DFT results

Calculations on cubic RuBe2 [Fd-3m] with r²SCAN yield a calculated band gap Eg of 0.00 eV. As measured, RuBe2 (phase not stated) has a band gap of 0 eV (a metal, no gap). With r²SCAN, we obtain for ZrMo3N4 [Pm-3m] a calculated band gap Eg of 0.00 eV. With r²SCAN, we obtain for Sr2HgP2 [I4/mmm] a calculated band gap Eg of 0.51 eV. Calculations on triclinic Rb2NaAlO3 [P-1] with HSE06 yield a calculated band gap Eg of 4.35 eV. Calculations on tetragonal BeSnSb2 [I-42d] with HSE06 with spin-orbit coupling yield a calculated band gap Eg of 0.28 eV. Calculations on orthorhombic AsPO5 [P212121] with HSE06 yield a calculated band gap Eg of 4.54 eV. With HSE06, we obtain for triclinic CaGd4O7 [P-1] a calculated band gap Eg of 5.30 eV. With r2SCAN+U, we obtain for cubic AlCrF6 [Fm-3m] a calculated band gap Eg of 3.66 eV. With HSE06, we obtain for Pb3SnTe4 [R-3m] a calculated band gap Eg of 0.89 eV. With r2SCAN+U, we obtain for orthorhombic MgGaVO4 [Imma] a calculated band gap Eg of 1.30 eV. Calculations on KSb2Se4 [P-1] with HSE06 yield a calculated band gap Eg of 1.78 eV. With HSE06, we obtain for SiSe [Cmc21] a calculated band gap Eg of 1.02 eV.